When CFeLa (Fmmm) is calculated with r²SCAN+rVV10, the average Bader charge of La is 0.95 e, the average Bader charge of Fe is 0.52 e and the average Bader charge of C is -1.47 e.

We ran r²SCAN+U+rVV10 on Cl6LiMoTl2 (R-3m) and found that its average Bader charge of Li is 0.91 e, its average Bader charge of Tl is 0.81 e, its average Bader charge of Mo is 1.74 e and its average Bader charge of Cl is -0.71 e.

We ran r²SCAN on SrRhPtAl5 (Imm2) and found that its average Bader charge of Sr is 1.37 e, its average Bader charge of Rh is -4.05 e, its average Bader charge of Pt is -4.17 e and its average Bader charge of Al is 1.37 e.

When Mg3RhSc4 (P4/mmm) is calculated with r²SCAN, the average Bader charge of Sc is 1.07 e, the average Bader charge of Mg is -0.57 e and the average Bader charge of Rh is -2.57 e.